DFT results

amorphous InGaZnO₄ with 6.9 OH groups/nm², N atom (in C4H13HfN2O; bonded to 2 C and Hf) of the adsorbed product of the step O-Hf(NMe2)3* + H2O → O-Hf(NMe2)2(OH)* + HNMe2 (earlier: Hf(NMe2)4 binds at O-H and loses NMe2 as HNMe2), θ = 0.86 nm⁻² by r2SCAN ΔSCF on r2SCAN+rVV10 geometries (remark: its lab check passed, but had no case like this; one small patch, and a learned potential made the glass; the surface is metastable, as it has a lower form; the product may have lower forms) -> N 1s BE (vs. E_vac of the adsorbate-free surface, one-point calibration to experiment) 402.54 eV
θ-alumina (space group C2/m), Vac_{Al}-Hᵢ pair, charge +1, spin 3/2, on the Al site with 4 O at a mean 1.77 Å, about Cs symmetry, nucleus: H with 1 O at 0.96 Å, part of the defect, 6.31 Å from the atom with the most spin by r2SCAN on HSE06 geometries -> ¹H isotropic hyperfine coupling constant -0.09 MHz, electron–nuclear dipolar coupling A_dip of ¹H (A∥ = A_iso + 2A_dip) 0.77 MHz, Voronoi spin population of the atom 0.000 electrons
polar orthorhombic Hf₀.₅Zr₀.₅O₂(111) thin film (space group Pca2_1) with platinum (111) top and bottom electrodes shorted together, 6 cation planes thick, ordered alloy, fcc Pt strained to fit the film, abrupt single-domain model, polarization counted from cubic fluorite, with Nb in place of all the outermost cations and 1/2 O added for each outermost cation at its top interface, polarized away from the top interface by r2SCAN+rVV10 (remark: not checked against measurements; an electrode reconstructed) -> out-of-plane polarization Pz of the film's central structure, evaluated at zero field with cubic fluorite as the reference 34.9 μC/cm2, D-field in the middle of the film 36.5 μC/cm2, perpendicular strain ε⊥ at the centre of the film, measured from bulk with the same in-plane lattice 0.0 %
H-passivated diamond(111) surface, with every outermost C atom capped by one H, ordered monolayer of the alkyne C14H26 (C-H* + R-C≡CH → C-CH=CHR*, R = dodecyl) by r2SCAN+rVV10 on rev-vdW-DF2 geometries (remark: not checked against measurements; a small difference, which magnifies errors) -> differential reaction energy per molecule from 3.65 to 4.56 molecules/nm² (negative = favorable) -2.6 eV, differential reaction energy per molecule from 4.56 to 5.21 molecules/nm² (negative = favorable) -2.0 eV
bare wurtzite ZnO(10-10), C atom (in CHO2; bonded to H and 2 O) of reacted HCOOH (split into CHO2 (on Zn) and H (on O)), coverage 0.75 per nm² by r2SCAN ΔSCF on r2SCAN+rVV10 geometries (remark: not checked against measurements; other products may be lower; less sure, as electrons probably drifted into a level that the hole pulls down) -> C 1s core-level shift relative to C bonded to H and 2 O in gas-phase HCOOH -2.18 eV, carbon 1s shift, final-state (screening) part, relative to C bonded to H and 2 O in gaseous HCOOH -2.23 eV
2H-molybdenum diselenide, Cu_{Mo} by r2SCAN+rVV10 with HSE06 band edges (remark: this method missed its lab check on levels) -> E_ZPL (electron capture, initial charge 0) 0.86 eV, reorganisation energy λ for electron capture by a centre of charge 0 0.04 eV, spectral width of the emission at T = 300 K (e⁻ capture, initial q = 0) 0.11 eV
magnesium and molybdenum co-doped ZrO₂, monoclinic P21/c polymorph, 6.25% and 6.25% of cation sites respectively, fully relaxed Zr₂₈Mg₂Mo₂O₆₄ supercell, one special quasi-random structure by HSE06 (remark: not checked against measurements) -> minimum pseudocubic lattice parameter 5.128 Å, second-longest pseudocubic lattice parameter 5.168 Å, longest edge of the pseudocubic cell 5.317 Å
4H-SiC (space group P63mc), C on Si's site next to Mg on Si's site, 4H polytype, charge +1, spin 3/2, on the hexagonal site of Si and the quasi-cubic site of Si, about Cs symmetry, nucleus: Si with 4 C at 1.85 to 1.89 Å, 4.48 Å from the atom with the most spin, mean of 2 alike by HSE06 (remark: the isotropic part lacks core polarization) -> ²⁹Si isotropic hyperfine coupling constant 10.1 MHz, anisotropic HF interaction constant b for ²⁹Si (defined by A∥ = a + 2b) -0.64 MHz
tungsten (space group Im-3m), ordered alloy with Ag substituting for 1 of 16 W atoms, W₁₅Ag cell in Pm-3m, no net charge, uniaxial-stress tension in [100], other stress components zero by RPBE -> Cauchy stress at 1% tensile strain 3.14 GPa, Cauchy stress at 2.5% tensile strain 7.38 GPa, Cauchy stress at 5% tensile strain 13.2 GPa, Cauchy stress at 7.5% tensile strain 17.5 GPa, Cauchy stress at 10% tensile strain 19.5 GPa, Cauchy stress at 12.5% tensile strain 19.9 GPa
Ba-substituted polar orthorhombic ZrO₂ with Ba on 6.25% of cation sites and 3.12% of the O sites vacant to compensate it, (111) thin film, -2% epitaxial strain, one Zr₃₀Ba₂O₆₂ SQS supercell, lowest unconstrained path found for ferroelectric switching of 32 f.u. by r2SCAN (remark: not checked against measurements; the path passes a structure below both polar states) -> polarization switching barrier 22.3 meV per formula unit
the reaction SiBrI2* → SiI2* + Br* on Si-terminated Mo5Si3(110) by RPBE//rev-vdW-DF2 (remark: not checked against measurements) -> ΔE of reaction with adsorbates at infinite separation -1.18 eV
H_i point defect near the interface of a-La₂O₃ on a-SiO₂, 3.5 Å from interface 2 in a-SiO₂, bonded to 1 O for q = +1 and to 1 Si for q = -1 by r2SCAN (remark: one site in one model; includes a wider rearrangement of the stack; its depth differs with its charge; the same calculation in HSE06 missed its lab check) -> +1/-1 CTL referenced to the VBM of amorphous La₂O₃ 2.46 eV